Simulation summary

With r2SCAN+rVV10, we obtain for C12H18MoN4O4 (space group Cc) a heat of formation of -0.31 eV per atom.
Calculations on La2IrPt3Al4 (space group P-4m2) with r²SCAN yield a heat of formation of -1.15 eV per atom.